Computed values

RPBE//r²SCAN+rVV10 gives an inhibitor layer of 2,2,6,6-tetramethyl-3,5-heptanedione (enol) (bound by Hthd → C11H19O2* + ½ H2) on bare W(110) (1.48 nm² cell) (remark: r2SCAN+rVV10 missed its lab check on layers' densities and losses; this form may be reached only by further steps) a reaction energy per added molecule (from 0 to 0.7 per nm²) of -0.48 eV, a reaction energy per added molecule (from 0.7 to 1.3 per nm²) of -0.21 eV and a reaction energy per added molecule (from 1.3 to 2 per nm²) of 3.49 eV.
B3LYP-D4/C-PCM with no outer waters gives [Ir(NH3)4(H2O)2]³⁺(aq) (octahedral, S = 0) a shortest bond length from Ir to ammonia of 2.062 Å, a longest bond length from Ir to ammonia of 2.099 Å and a bond length from Ir to water of 2.122 Å.
PBEsol + Boltzmann transport with electron-phonon scattering gives B11 ZrAg (space group P4/nmm, tetragonal) (remark: the same calculation in r2SCAN missed its lab check on Hall coefficients for a constant mean free path) an ordinary weak-field Hall coefficient at 295 K (negative if electron-like) (field along a) of 2.51 ×10⁻¹⁰ m³/C, an ordinary weak-field Hall coefficient at 295 K (negative if electron-like) (field along c) of 0.509 ×10⁻¹⁰ m³/C, an ordinary weak-field Hall coefficient at 295 K (negative if electron-like) (averaged over directions) of 1.84 ×10⁻¹⁰ m³/C and a phonon-limited Hall mobility at 295 K (from the means over directions) of 13 cm²/(V s).
optB88-vdW//r²SCAN+rVV10 predicts that the reaction Mo(CO)6 → Mo(CO)5* + CO at a full inhibitor layer of butyltrihydroxysilane (bound by Si(nBu)(OH)3 + NH2* → SiC4H11O3* + NH3; 3.4 per nm²), less one molecule per cell, on amorphous Si3N4 surface with 4.3 NH2 nm⁻² and 4.3 NH nm⁻² (surface cell area 1.16 nm²) (remark: not checked against measurements; its edge-sharing tetrahedra may be unusually reactive; one patch of a glass that a learned potential made; the reference layer relaxed to a lower form; the slab has a lower form) has a reaction energy (from the separated reactants to the adsorbed products) of 0.56 eV and a reaction energy (from the separated reactants to the separated products) of 0.44 eV.
r²SCAN+rVV10 gives wurtzite Al0.67Sc0.33N with Y on 8.33% of the cation sites ((0001) film at 0% biaxial strain, one quasi-random Al28Sc16Y4N48 cell, uniform polarization reversal through the layered hexagonal structure) (remark: this method missed its lab check; real films switch at far lower fields) an intrinsic coercive field from the path's steepest slope (forward) of 21.6 MV/cm and an intrinsic coercive field from the path's steepest slope (backward) of 21.8 MV/cm.
DD-r²SCAN predicts that the magnesium–hydrogen complex (Mg_Al–H_i) in alpha-aluminum oxide (space group R-3c, rhombohedral) (lowest-energy structure taken separately for each charge) (remark: the supercell may bias an open shell's anisotropy; not checked against measurements) has a slope of the formation energy with tensile biaxial strain in the (001) plane (charge +2, Fermi level at the valence band top) of -100 meV/%, a slope of the formation energy with tensile strain under uniaxial stress along [100] (charge +2, Fermi level at the valence band top, minimum over orientations) of -46 meV/% and a slope of the formation energy with tensile strain under uniaxial stress along [100] (charge +2, Fermi level at the valence band top, maximum over orientations) of -25 meV/%.
r²SCAN predicts that the vacancy–vacancy complex (V_O–V_O) in copper(I) oxide (Cu2O) (space group Pn-3m, cubic) (charge 0, atom: Cu with 1 O at 1.96 Å and 3 Cu at 2.45 to 2.46 Å, 1.5 Å from the defect) (remark: the vacancy's electrons may be shared out unevenly) has a Bader charge of Cu (ground state) of 0.24 e and a change in the Bader charge of Cu (from the perfect crystal) of -0.31 e.
PBE0-D3(BJ)//ωB97X-D3(BJ) gives the gas-phase dissociative ionization e⁻ + Nb(NtBu)(OH)3 → Nb(NtBu)(OH)2⁺ + OH + 2 e⁻ (remark: not checked against measurements) a thermochemical threshold energy at 0 K of 11.64 eV.
RPBE predicts that Cl diffusion along the coincidence interface of Mo(110) with Ti-terminated TiN(111) (14:13 surface unit cells, twist angle 0.8°, in-plane strain in TiN of 0.2% and -2.7%) (remark: the same calculation in r2SCAN missed its lab check; an idealized interface) has a segregation energy from its most stable site in bulk Mo (negative if bound) of -1.38 eV.
DD-PBE0 on r²SCAN geometries gives an added Al atom in a-Al2SiO5 (defect charge +3, ensemble average over cells) (remark: not checked against measurements; a learned potential made the glass; a lower path may be missing) a barrier to migrate 10 Å from its lowest site of 3.32 eV.
r²SCAN+rVV10 gives thiophene adsorbed on Si(100)-(2×1), with one H on each dimer atom (0.85 intact molecules per nm²) a deformation energy of the surface of 0.01 eV, a deformation energy of the adsorbate of 0.00 eV, an interaction energy of the deformed adsorbate and surface of -0.30 eV and a nonlocal dispersion term of the adsorption energy of -0.22 eV.
ωB97M-V//ωB97X-D3(BJ) predicts that gaseous SiH2(OH) (name: dihydrido(hydroxo)silicon) has a Si 3p share of the orbital emptied by vertical ionization of 61 %, a Si 3s share of the orbital emptied by vertical ionization of 14 %, a O 2p share of the orbital emptied by vertical ionization of 12 %, a H 1s share of the orbital emptied by vertical ionization of 9 %, a share of the orbital emptied by vertical ionization that lies outside the free atoms' occupied shells of 4 % and a root-mean-square radius of the orbital emptied by vertical ionization of 1.6 Å.
PBE0-D3(BJ) gives the gas-phase reaction ZnMe(OMe) → ZnMe + OMe a Zn-O distance to the leaving ligand in the reactant of 1.765 Å, a total Wiberg-Mayer bond order to the leaving ligand of 0.40, a relaxed force constant of the bond that breaks of 344 N/m, a Bader charge on the leaving ligand in the reactant of -0.66 e and an electronic dissociation energy to unrelaxed fragments of 364 kJ/mol.
ωB97M-V//ωB97X-D3(BJ) predicts that the gas-phase dissociation PhPO3H2 → Ph + PO(OH)2 (parent molecule: phenylphosphonic acid) (remark: not checked against measurements) has a bond dissociation energy at 0 K of 4.40 eV.
PBE0-D3(BJ) predicts that gaseous Cr(PF3)3 (remark: a ground state's spin is unsure) has an energy of the singlet relative to the quintet of 34.5 kJ/mol and an energy of the triplet relative to the quintet of 64.3 kJ/mol.
HSE06 at r²SCAN's lattice gives N on O's site next to interstitial H in monoclinic ZrO2 (space group P21/c) (charge 0, at a 3-fold site of O, C1 symmetry, local vibrational mode: the 2nd highest of 2, a bend or wag of H across its bond to N) a harmonic wavenumber of 903 cm-1.
r²SCAN+rVV10 predicts that the ligand transfer F* + SiHCl(CH3)2 → Cl* + SiHF(CH3)2, which hands Cl to a top Hf atom (originally bonded to 5 F and 3 O) on fluorinated m-HfO2(-111) with 18.3 F/nm² (1.31 nm² supercell) (remark: the starting site has a lower form; the surface is metastable, as it has a lower form) has a Bader charge of the reacting F atom at the transition state of -0.84 e, a Bader charge of the reacting Si atom at the transition state of 2.86 e and a Bader charge of the reacting Cl atom at the transition state of -0.65 e.
r²SCAN ΔSCF predicts that N on O's site in rhombohedral LaAlO3 (space group R-3c) (charge -1, atom: Al with 1 N at 1.90 Å and 5 O at 1.92 to 1.93 Å, 1.9 Å from the defect) (remark: such values missed their lab check, which had only other elements) has a core-level Al 2p binding-energy shift (relative to the perfect crystal) of -0.56 eV, an initial-state part of the Al 2p shift (relative to the perfect crystal) of -0.45 eV and a final-state (screening) part of the Al 2p shift (relative to the perfect crystal) of -0.11 eV.
B2GP-PLYP-D3(BJ)//ωB97X-D3(BJ) gives RuF2⁺ formation from gas-phase RuHF2 (e⁻ + RuHF2 → RuF2⁺ + H + 2e⁻) (remark: not checked against measurements) a thermochemical threshold energy at 0 K of 12.62 eV.
DD-PBE0 predicts that O at an interstitial site in amorphous In-Ga oxide (In:Ga = 1:5 at. ratio) (site relaxing to a peroxide at q = 0, first O: d(O–Ga) = 1.95, 1.98 Å, second O: d(O–Ga) = 1.92 Å, d(O–In) = 2.58 Å) (remark: a learned potential made the glass; not checked against measurements, and a related check on crystals missed; a single hole may be bound too weakly; one site in one model) has a transition level below conduction band (0/-1) of 1.88 eV, a transition level below conduction band (-1/-2) of 2.24 eV, a transition level above valence band (0/-1) of 2.44 eV and a transition level above valence band (-1/-2) of 2.08 eV.
ωB97M(2)//PBE0-D3(BJ) gives the gas-phase reaction PtCl2(cod) → PtCl2 + cod (cod: 1,5-cyclooctadiene) (remark: not checked against measurements; spin-orbit coupling is treated only roughly) a bond dissociation enthalpy at 298 K of 343.4 kJ/mol.
DFT-LDA gives a 7-layer stack of MoSe2 in AbA BcB CaC AbA BcB CaC AbA stacking (sites lettered from the bottom, anions in capitals) (remark: not checked against measurements; the LDA lacks long-range dispersion) an interlayer binding energy (per interface) of 12.83 meV/Å².
HSE06 on r²SCAN+rVV10 geometries gives polar o-Hf0.5Zr0.5O2 with 6.25% of the cations replaced by Ga and 1.56% of the O sites left vacant as compensation ((001) film, biaxial strain ε = +1%, one quasi-random cation arrangement in a Hf15Zr15Ga2O63 cell) (remark: not checked against measurements) a calculated band gap (counting any defect levels) of 5.1 eV.
r²SCAN gives an Be atom occupying an Ti site in amorphous Ti42C17N41 (mean of the per-site values) (remark: not checked against measurements; a learned potential made the glass; some hops differ from the host atom's; sites were chosen for an easy hop of the host's atom) a binding energy to a neighbouring Ti vacancy (positive if they attract) of 0.20 eV and an activation energy of the vacancy hop relative to Ti's own (barrier difference less binding) of -0.57 eV.